{"formula": "HfO2", "sg": "Pca21", "case": "Si on Hf's site next to Y on Hf's site, charge 0, spin 1/2, about C1 symmetry, nucleus: Hf with 7 O at 1.99 to 2.24 Å, 1.99 Å from the atom with the most spin", "xc": "PBEsol on HSE06 geometries", "remark": "a lower, rearranged state exists; the electron may be partly the host's own; the isotropic part lacks core polarization", "isotropic component of the ¹⁷⁷Hf hyperfine tensor [MHz]": -18.5, "dipolar ¹⁷⁷Hf hyperfine coupling constant T (A∥ = a_iso + 2T) [MHz]": -0.42}
{"formula": "aluminum on the hafnium site near the interface of a-HfO2 on a-InGaZn4O7", "case": "1.0 Å deep in the a-HfO2 layer measured from interface 1, bonded to 5 O", "xc": "hybrid DFT (HSE06)", "remark": "one site in one model", "M_tot (spin) for charge state -1 [μ_B]": 0.00, "shortest interatomic distance from the Al atom to a bonded neighbour, O, charge state -1 [angstrom]": 1.769, "intrinsic atomic orbital charge, Al atom, q = -1 [e]": 1.16}
{"formula": "cobalt", "sg": "P63/mmc", "case": "self-supporting film (orientation (0001), thickness 0.79 nm), 4 atomic layers thick, top surface covered by an ordered oxygen overlayer at 9.6 atoms nm⁻², T = 300 K, current ∥ [1-100]", "xc": "DFT-PBEsol", "remark": "not checked against measurements", "ballistic Landauer conductance per unit width at μ − EF = -0.2 eV [G₀/nm]": 9.96, "ballistic Landauer conductance per unit width at μ − EF = -0.1 eV [G₀/nm]": 9.86, "ballistic Landauer conductance per unit width at μ − EF = +0.1 eV [G₀/nm]": 10.4, "ballistic Landauer conductance per unit width at μ − EF = +0.2 eV [G₀/nm]": 10.7}
{"formula": "β-Ga2O3 (C2/m) with substitutional Mn_Ga at a concentration of 1.6×10²¹ cm⁻³ (4.17% of Ga sites)", "case": "periodically repeated neutral dopants, site with 6 O neighbors and point symmetry m, r2SCAN lattice constants of the pristine host, no SOC", "xc": "LAK on r2SCAN geometries", "remark": "not checked against measurements; another form is close in energy, and other methods may prefer it", "calculated mean energy of the second-lowest majority-spin in-gap impurity band relative to the VBM [eV]": 2.81, "calculated bottom of the second-lowest in-gap impurity band in the majority-spin channel, referenced to the valence band maximum [eV]": 2.74, "calculated top of the second-lowest in-gap impurity band (majority spin) vs. VBM [eV]": 2.87, "filling of the second-lowest spin-majority impurity band within the gap [%]": 0.0, "fraction of the second-lowest majority-spin impurity band in the gap localized on Mn [%]": 66, "weight of the second-lowest majority-spin in-gap impurity band on the atoms neighboring Mn [%]": 26}
{"formula": "a single Cu adatom on Cu(111) with Mo in a quarter of its top layer", "xc": "transition-state theory on r2SCAN+rVV10 with PBEsol's prefactor", "remark": "not checked against measurements; the added element's arrangement is assumed; the prefactor is assumed, and may be tenfold off", "atomic exchange rate per path, adatom with surface atom, at 250 °C [s⁻¹]": 1.1e+07}
{"formula": "interstitial H in amorphous Sn-Zn oxide (Sn:Zn = 1:1)", "case": "155-atom sample no. 1, Fermi level at the conduction band minimum, against ½H2", "xc": "DFT (r2SCAN)", "remark": "a learned potential made the glass; the activation energy is too high, to judge by measurements on In-Ga-Zn oxides", "formation energy of the most stable site plus percolation barrier for migration, charge +1 [eV]": -0.10}
{"formula": "anatase titanium dioxide", "case": "Fe_{Ti} center, spin magnetic moments of 5 and 4 μB in charge states -1 and -2, respectively", "xc": "HISS", "remark": "this method missed its lab check", "transition level ε(-1/-2) measured from the VBM [eV]": 4.02, "transition level ε(-1/-2) measured down from the CBM [eV]": 0.45}
{"formula": "non-crystalline In–Ga–Zn oxide with [In]:[Ga]:[Zn] = 1:3:6", "case": "Ga atom (bonded to 4 O; 2.65 Å from the defect) at interstitial H (charge -1; as a hydroxyl; nearest metals Zn at 2.4 Å, Ga at 2.4 Å, Zn at 2.5 Å, Zn at 2.6 Å and Ga at 2.6 Å)", "xc": "DFT (r2SCAN)", "remark": "such values missed their lab check; a learned potential made the glass; metals trap two of the electrons, and in HSE06 such forms are almost never as stable as charge +1; includes a lasting rearrangement of the glass", "⁷¹Ga quadrupole coupling C_Q (eQV_zz/h) [MHz]": 16.9, "EFG asymmetry parameter η": 0.40}